r²SCAN+U gives Ag2PbNpI8 (P-1) an average Ag Bader charge of 0.36 e, an average Pb Bader charge of 1.03 e, an average Np Bader charge of 1.93 e and an average I Bader charge of -0.46 e.

r²SCAN predicts that ordered Ga0.75Al0.25 (Cmmm) has an average Ga Bader charge of -0.20 e and an average Al Bader charge of 0.61 e.

r²SCAN predicts that La3Cu2Al2 (Immm) has an average La Bader charge of 1.14 e, an average Cu Bader charge of -1.01 e and an average Al Bader charge of -0.71 e.

r²SCAN predicts that BaAu2Ga3 (C2/m) has an average Ba Bader charge of 1.29 e, an average Au Bader charge of -1.07 e and an average Ga Bader charge of 0.28 e.

r²SCAN gives SrPt2AlSn (P4/nmm) an average Sr Bader charge of 1.42 e, an average Pt Bader charge of -1.84 e, an average Al Bader charge of 1.78 e and an average Sn Bader charge of 0.48 e.

r²SCAN+rVV10 predicts that Cs3Ge2I4Br3 (Immm) has an average Cs Bader charge of 0.84 e, an average Ge Bader charge of 0.87 e, an average I Bader charge of -0.59 e and an average Br Bader charge of -0.63 e.

r²SCAN+rVV10 gives FrICl2 (R-3m) an average Fr Bader charge of 0.88 e, an average I Bader charge of 0.29 e and an average Cl Bader charge of -0.59 e.

r²SCAN+rVV10 gives RbTlIBr (P4/mmm) an average Rb Bader charge of 0.81 e, an average Tl Bader charge of 0.65 e, an average I Bader charge of -0.72 e and an average Br Bader charge of -0.75 e.

r²SCAN+rVV10 predicts that C26H22Br2N2O2 (P-1) has an average C Bader charge of 0.12 e, an average H Bader charge of 0.15 e, an average O Bader charge of -1.21 e, an average N Bader charge of -1.29 e and an average Br Bader charge of -0.74 e.

r²SCAN gives NiRhIn2 (P4/mmm) an average Ni Bader charge of -0.35 e, an average Rh Bader charge of -0.70 e and an average In Bader charge of 0.53 e.

r²SCAN gives Mg2Ag3 (I4/mmm) an average Mg Bader charge of 1.56 e and an average Ag Bader charge of -1.04 e.

r²SCAN gives KLiP2O6 (P2_1/c) an average K Bader charge of 0.91 e, an average Li Bader charge of 0.91 e, an average P Bader charge of 3.85 e and an average O Bader charge of -1.59 e.

r²SCAN predicts that V4SnC2As (P-6m2) has an average V Bader charge of 1.29 e, an average Sn Bader charge of -0.59 e, an average C Bader charge of -1.81 e and an average As Bader charge of -0.95 e.

r²SCAN predicts that Nb5MoRu2 (I4/mmm) has an average Nb Bader charge of 0.66 e, an average Mo Bader charge of -0.53 e and an average Ru Bader charge of -1.37 e.

r²SCAN predicts that SrHf(AsO4)2 (P-3) has an average Sr Bader charge of 1.71 e, an average Hf Bader charge of 2.82 e, an average As Bader charge of 2.89 e and an average O Bader charge of -1.29 e.

r²SCAN+rVV10 predicts that Rb2SrI3Br (Immm) has an average Rb Bader charge of 0.87 e, an average Sr Bader charge of 1.53 e, an average I Bader charge of -0.81 e and an average Br Bader charge of -0.83 e.